Calculated properties

Crystal  Method  d_TS(Ru-O), breaking bond [Å]  ν_imag of the transition state (magnitude, slab frozen) [cm⁻¹]  net charge on the adsorbate at the saddle point (Bader partitioning) [e]  ΔZPE‡ (forward) [eV]
elementary step RuCl(CO)3* → RuCl(CO)2* + CO* on RuAl(110) with mixed Al/Ru termination  rev-vdW-DF2  2.91  58  -2.35  0.00